Within DFT-PBEsol, an unsupported nanowire of diameter 0.46 nm with its axis along [110], made of nickel (space group #225) (periodic cell containing 4 atoms) (remark: not checked against measurements) is found to have an excess energy over the bulk crystal (0 K) of 1.527 eV/atom and an excess energy per nominal surface area (0 K) of 2.74 J/m².

Within RPBE on rescaled r²SCAN geometries, an unsupported nanowire of diameter 0.97 nm with its axis along [110], made of osmium monosilicide (space group #221) (modeled as a periodic Os12Si12 cell of 24 atoms) (remark: not checked against measurements) is found to have an excess energy over the bulk crystal (0 K) of 0.712 eV/atom and an excess energy per nominal surface area (0 K) of 2.13 J/m².

Within r²SCAN on rescaled PBEsol geometries, a free-standing 1.91 nm diameter [110] nanowire of CoAl (space group Pm-3m) (102 atoms per repeat, as Al51Co51) (remark: not checked against measurements) is found to have an excess energy over the bulk crystal (0 K) of 0.401 eV/atom and an excess energy per nominal surface area (0 K) of 2.73 J/m².

Within RPBE on rescaled r²SCAN geometries, a free-standing 0.78 nm diameter [001] nanowire of TiSi2 (space group Cmcm) (12 atoms per repeat, as Ti4Si8) (remark: not checked against measurements) is found to have an excess energy over the bulk crystal (0 K) of 0.833 eV/atom and an excess energy per nominal surface area (0 K) of 1.80 J/m².

An unsupported nanowire of diameter 1.25 nm with its axis along [0001], made of rhenium (space group #194) (periodic cell containing 37 atoms) was studied in RPBE on rescaled r²SCAN geometries (remark: not checked against measurements), where its excess energy over the bulk crystal (0 K) equals 0.859 eV/atom and its excess energy per nominal surface area (0 K) equals 2.87 J/m².

Within DFT-r2SCAN, a freestanding (111) thin film (t = 2.99 nm) of hafnium nitride (space group #225) (23 atomic planes thick, hafnium outermost on each side) (remark: not checked against measurements) is found to have an excess energy over the bulk crystal (0 K, surplus atoms referred to Hf metal) of 0.098 eV/atom and an excess energy per nominal surface area (0 K, surplus atoms referred to Hf metal) of 2.05 J/m².

A freestanding (110) thin film (t = 0.44 nm) of Os2Al3 (space group #139) (2-atomic-layer-thick film) was studied in DFT-r2SCAN (remark: not checked against measurements), where its excess energy over the bulk crystal (0 K) equals 0.905 eV/atom and its excess energy per nominal surface area (0 K) equals 2.33 J/m².

Within PBEsol on rescaled r²SCAN geometries, an unsupported nanowire of diameter 1.97 nm with its axis along [111], made of tantalum (space group #229) (periodic cell containing 48 atoms) (remark: not checked against measurements) is found to have an excess energy over the bulk crystal (0 K) of 0.619 eV/atom and an excess energy per nominal surface area (0 K) of 2.73 J/m².